First-principles data

decomposition of adsorbed HCl to Cl and H adatoms on Si-terminated tetragonal-phase WSi₂(112) already carrying 7.2 N adatoms per square nanometer, lateral cell area: 1.24 nm²; rev-vdW-DF2 (remark: this method missed its lab check on clean surfaces' barriers; the saddle has no imaginary mode on a rigid slab; the surface itself rearranges); ΔΔE_TS (covered − clean, each vs. gas phase) -0.13 eV
surface reaction Al(CH₃)₃I(ads) + MoO₂I(ads) → Al(CH₃)₂I(ads) + MoO₂(CH₃)I(ads) on Mo(111); harmonic transition-state theory on r2SCAN+rVV10//rev-vdW-DF2 (remark: the same calculation in rev-vdW-DF2 missed its lab check on barriers; the path may rise further; only an estimate, as no saddle converged); log₁₀(k_−1/s⁻¹), reverse step, per site with θ = 1 for each reacting adsorbate, T = 300 °C -10.5
silicon carbide (space group P6₃mc, no. 186), PKA on the C sublattice, polytype 4H, site: one of the inequivalent positions, coordination: 4 Si, cell: 192 atoms at 0 K, recoil: ≈3° off a bond axis and away from that neighbor, angle to closest bond direction: 68°, angle to c: 112°, impact parameter: 1.6 Å to Si lying 3.2 Å ahead, recoil energy: 22.6 eV, one run; DFT (r2SCAN) (remark: not checked against measurements); stored energy of the relaxed damage 11.87 eV
Si₂Cl₆* → SiCl₂SiCl₃* + Cl* step on Si-terminated NbSi₂(101̄2) at a N(CH₃)₂ precoverage of 3.3 nm⁻², lateral cell area: 1.53 nm²; harmonic transition-state theory on rev-vdW-DF2 (remark: this method missed its lab check on clean surfaces' barriers; the layer rearranges into a higher form than its reference, and a lower one may exist; the search may have missed a lower arrangement of the layer; getting through the layer probably has a higher barrier; may be too fast, as any rise to the separated fragments isn't counted); log10 of the reactive sticking coefficient at 300 °C, neglecting site blocking by the layer -0.6
amorphous SiO₂ surface at a coverage of 4.1 OH per nm², V atom (in C3H7O2V; bonded to 2 O, and to 2 O of the surface) of the adsorbed product of the step O-H* + O-VO(OiPr)2* → (O)2VO(OiPr)* + iPrOH (earlier: VO(OiPr)3 binds at O-H and loses OiPr as iPrOH), coverage 0.69 × 10¹⁴ cm⁻²; r2SCAN+rVV10 (remark: one small patch, and a learned potential made the glass; the surface is metastable, as it has a lower form; the product may have lower forms); shortest V–O bond length 1.57 Å; maximum V–O bond length 1.75 Å; shortest V–O bond length to the surface 1.77 Å; largest V(adsorbate)–O(surface) bond distance 1.82 Å; height above the topmost non-hydrogen atom of the adsorbate-free surface 0.6 Å
Ir(111), with a quarter layer of O in fcc hollows (2×2), band of the C-H stretch of CH2 bonded to two C (the 2nd highest in wavenumber of 3 such; one mode per cell) at the reacting site after the step Ru(EtCp)2 → C14H17Ru* + H* (Ru(EtCp)2 dissociates at a C-H bond of an ethyl's CH3), 1.0 nm² cell; r2SCAN+rVV10 (remark: such values missed their lab check in r2SCAN+rVV10; the product may have lower forms); harmonic vibrational frequency 2825 cm⁻¹; Morse-estimated fundamental ν01 2658 cm⁻¹; harmonic vibrational frequency upon H-to-D isotopic substitution 2066 cm⁻¹
polar orthorhombic (Pca21) Hf0.5Zr0.5O2 with Y on 6.25% of the cation sites and Ta on 6.25% of the cation sites, (001) film at +2% biaxial strain, one quasi-random Hf14Zr14Y2Ta2O64 cell, uniform polarization reversal with the polar and spacer layers swapping roles; DFT-LDA (remark: the same calculation in r2SCAN+rVV10 missed its lab check; real films switch at far lower fields); intrinsic switching field from the maximum slope of the energy path, forward 29.9 MV/cm; intrinsic coercive field from max. dE/dP along the path, backward switching 29.0 MV/cm
SiHCl2 adsorbed on Si-terminated MnP-type RhSi(011) (axes b < a < c) precovered with 4.4 CH2CHCH2 per nm², 1.58 nm² cell; RPBE//rev-vdW-DF2 (remark: the same calculation in rev-vdW-DF2 missed its lab check on clean surfaces; the layer rearranges into a higher form than its reference, and a lower one may exist; an adsorbed state may be short-lived); ΔΔE_ads vs. clean surface (positive = weaker binding) 1.69 eV
a shorted capacitor of polar (Pca21) Hf0.5Zr0.5O2 (001) between Ti-ended TiN(111) electrodes, 8 cation planes thick, ordered alloy, rock-salt TiN strained to fit the film, abrupt single-domain model, polarization counted from cubic fluorite, with Hf in place of all the outermost cations at its top interface, at the bottom electrode; LDA on r2SCAN+rVV10 geometries (remark: the same calculation in r2SCAN+rVV10 missed its lab check; includes any change in the interface's bonding); change in the interfacial barrier EC − EF on ferroelectric switching (P away from minus toward the electrode) 0.41 eV
In substituted for one Ta atom 0.9 Å beneath the N-terminated (101̄1) surface of ε-TaN, optimized geometry has In off its nominal site; rev-vdW-DF2 (remark: this method missed its lab check on pure metals; a host atom moved far off its site); formation energy of substitutional In at the Ta site relative to InH₃(g) − 3/2 H₂(g) and Ta(s) -0.07 eV; E_segr from a like site at 3.3 Å depth to this site (negative if exothermic) -2.37 eV
layer of (001)-oriented m-HfO₂ with an amorphous SiO₂ underlayer, O atom (bonded to 1 Si at 1.62 Å and 1 Hf at 1.97 Å with an angle of 105°; 3.2 Å from the defect's centre; 0.4 Å into the amorphous SiO2 from the interface) at an O vacancy with 2 Al in place of 2 Hf beside it (charge -2; 1.3 Å into the monoclinic HfO2 from the interface) in a stack; PBEsol ΔSCF on HSE06 geometries (remark: atoms' shifts narrowly missed their lab check; one small model of the interface; includes a wider rearrangement of the stack); O 1s core-level shift (CLS) referenced to the same atom in the defect-free cell -1.71 eV; initial-state contribution to the O 1s core-level shift relative to the same atom without the defect -1.59 eV; screening part of the defect-induced O 1s core-level shift (same atom, with vs. without the defect) -0.12 eV
amorphous gallium-zinc oxide (2:1 Ga:Zn), O atom (bonded to 3 Ga; 2.70 Å from the defect) at an O vacancy (charge +2; the missing O was bonded to 2 Ga and 1 Zn; nearest metals Ga at 1.9 Å, Ga at 2.1 Å, Zn at 2.5 Å, Ga at 3.4 Å and Ga at 3.5 Å); DFT (r2SCAN) (remark: such values missed their lab check; a learned potential made the glass); ¹⁷O quadrupolar coupling constant C_Q 4.16 MHz; electric field gradient asymmetry parameter 0.69
baddeleyite (zirconium dioxide), point defect Ru_Zr, charge -1, spin 1/2, about C1 symmetry, nucleus: O with 1 Ru at 2.00 Å and 2 Zr at 2.05 to 2.08 Å, 2.0 Å from the atom with the most spin; DD-PBE0 on HSE06 geometries; isotropic ¹⁷O hyperfine constant A_iso 0.12 MHz; electron–nuclear dipolar coupling constant T for ¹⁷O (A∥ = A_iso + 2T) -4.93 MHz; electric quadrupole interaction constant eQV_zz/h of O-17 -3.58 MHz; Voronoi spin population of the atom 0.020 electrons
diamond cubic Si (space group Fd-3m), Ga on Si's site next to Ga on Si's site, net spin 0 μB at charge 0 and 1 μB at charge -1; HSE06 + one-dimensional multiphonon theory (remark: from an extrapolated curve; such values missed their lab check badly, and real capture can be far faster); σn (direct multiphonon, 300 K, q = 0) 3.5e-16 cm²; σn (direct multiphonon, 150 K, q = 0) 1.9e-16 cm²; σn (direct multiphonon, 450 K, q = 0) 3.9e-16 cm²; Cn (300 K, direct multiphonon capture, defect charge q = 0 before capture) 7.2e-09 cm³/s; Ea of the electron capture cross section around 300 K, defect initially in charge state 0 0.01 eV
wurtzite gallium nitride (space group P6₃mc, no. 186), Ca_Ga–Zn_Ga complex, ground-state structure at each charge state q; DD-r2SCAN (remark: the pair may not be bound; not checked against measurements); relaxation volume ΔV_rel of the -2 charge state, Fermi energy at the valence band edge 13.6 Å3; Ω_rel for q = -2 with EF at the conduction-band minimum 1.5 Å3; change in formation energy per unit tensile biaxial strain in the (001) plane for charge state -2 with the Fermi level at the valence band maximum -260 meV/%; strain derivative of the defect formation energy for uniaxial stress along [100] (tensile strain positive), charge state -2, EF at the VBM, minimum over defect orientations -89 meV/%; max ∂E_form/∂ε for [100] uniaxial stress, tension positive, maximum taken over orientations, charge state q = -2, εF = VBM -83 meV/%
Si-H bond breaking of SiH₂(CH₃)-H, modeling H-rich SiC or SiCO, by HF₂⁻ in aqueous medium, 3 extra explicit H2O, [etchant] = 1 M, associative pathway; ωB97M-V/SMD//B3LYP-D4 (remark: this method missed its lab check); relative Gibbs energy of the pre-reactive complex (25 °C, separated reactants as zero) 28.0 kJ mol⁻¹; G_rel of the 1st TS (forming Si–F bond, 25 °C, zero at separated reactants) 80.1 kJ mol⁻¹; ΔG(INT) vs. separated reactants (adduct, 25 °C) 74.8 kJ mol⁻¹; product-complex free energy at 25 °C, referenced to the free reactants -58.0 kJ mol⁻¹
SiO₂-capped Si₀.₅Ge₀.₅(001) pseudomorphically strained to silicon, Si atom (bonded to 3 O at 1.63 to 1.66 Å and 1 Si at 2.56 Å; 1.4 Å from the defect's centre; 3.2 Å into the amorphous SiO2 from the interface) at an O vacancy (charge 0; 2.2 Å into the amorphous SiO2 from the interface) in a stack; r2SCAN ΔSCF on HSE06 geometries (remark: atoms' shifts narrowly missed their lab check; one small model of the interface; the alloy is an ordered stand-in; the frozen core made Si's shifts 12% too large in test molecules; includes this model's interface dipole); ΔEB(Si 2p) with respect to the mean EB inside the Si₀.₅Ge₀.₅ without the defect 3.74 eV
(0001)-oriented β-Si₃N₄ covered by NH₂ and NH species at respective areal densities of 6.0 and 6.0 per nm², etch step (*N)2(*NH)SnF + HCl(g) → (*N)2SnClF···*NH2 (HCl adding across the Sn-N back bond (to *NH); Sn in place of the reacting Si atom), 1.50 nm² slab model; r2SCAN+rVV10 (remark: not checked against measurements); E(product) − E(separated reactants) -1.39 eV
perovskite KNbO3, (110) film at +2% biaxial strain, space group P1, pseudocubic axes a ≤ b, single domain at 0 K and fixed strain; DFT (PBEsol) (remark: the same calculation in r2SCAN+rVV10 missed its lab check; functionals give different space groups; the cell is polar, so this may be a frozen ferroelectric's response; one mode may be slightly unstable); out-of-plane dielectric constant between fields of ±1 MV/cm 46.7; through-thickness polarization induced by a 1 MV/cm field (polarity with the weaker response) 3.84 μC/cm²; out-of-plane energy storage density at 1 MV/cm (stiffer polarity) 1.90 J/cm³
V2N (space group P-31m), Pd migration by the vacancy mechanism, on V's site, paired with a vacancy of V, rich limits set by the pure elements or spontaneous vacancies, ignoring other compounds; optB86b-vdW on r2SCAN geometries (remark: the same calculation in r2SCAN missed its lab check; diffusion in real samples may be far faster); activation energy of diffusion with equilibrium vacancies, V-rich 5.10 eV; activation energy of diffusion with equilibrium vacancies, N-rich 3.45 eV
gaseous Co(CO)(NO)(NCMe), name: (acetonitrile)(carbonyl)(nitrosyl)cobalt; ωB97M-V//ωB97X-D3(BJ) (remark: not checked against measurements; the double hybrid and the other functionals disagree; spin-contaminated; the ion may have a lower form); EA (adiabatic, to the rearranged anion) 0.96 eV
ferroelectric Pca2_1 Hf₀.₅Zr₀.₅O₂(001) film sandwiched between Mo(110) electrodes under short-circuit conditions, 8 cation planes thick, ordered alloy, bcc Mo strained to fit the film, abrupt single-domain model, polarization counted from cubic fluorite, with Sr in place of all the outermost cations and 1 O removed for each outermost cation at its top interface, polarized away from the top interface; RPBE on r2SCAN+rVV10 geometries (remark: not checked against measurements); internal electric field along the film normal (positive along the polarization) -4.0 MV/cm
polar Pca2₁ HfO₂ containing Y on 6.25% of cation sites together with compensating O-site vacancies on 1.56% of O sites, uniform switching with polar-spacer interchange, (111) film, ε_biax = -2%, one quasirandom Hf₃₀Y₂O₆₃ cell; DFT (PBEsol) (remark: not checked against measurements); barrier height for polarization switching 55.8 meV per formula unit; energy difference between the reversed and initial states at fixed dopant positions 18.7 meV per formula unit; ferroelectric polarization Ps along c, half of the total reversal 2P_s 53.5 μC/cm²
the reaction Co(iPr-amd)2* → Co(CH3CH(CH3)NC(CH3)NC(CH3)CH3)(iPr-amd)* + H* on Co/Si-terminated CoSi(100) precovered with 2.6 CH3 per nm², 1.56 nm² cell, iPr-amd: N,N'-diisopropylacetamidinate; rev-vdW-DF2 (remark: the barrier may be far too high, as the path may not begin at the reactant's lowest pose); carbon-hydrogen distance in the activated complex (bond being broken) 1.79 Å; magnitude of the imaginary frequency at the transition state in the rigid-slab approximation 205 cm⁻¹; net Bader charge on the adsorbate in the activated complex -0.81 e; E_ZPE(TS) − E_ZPE(IS) -0.20 eV